{"compound": "ZnCrF6", "space_group": "R-3", "method": "r2SCAN+U", "highest vibration at Γ, without the longitudinal shift [cm⁻¹]": 643, "share of the strongest infrared line in the strength of all [%]": 50, "strength of the strongest infrared line [km/mol per formula unit]": 1626, "strength per volume of all the infrared lines [km/mol per Å³]": 34.21, "frequency of the strongest infrared line [cm⁻¹]": 576}
{"compound": "C2Ga2Nb3Ta", "space_group": "P3m1, no. 156", "method": "r2SCAN meta-GGA", "energy of formation [eV/atom]": -0.6}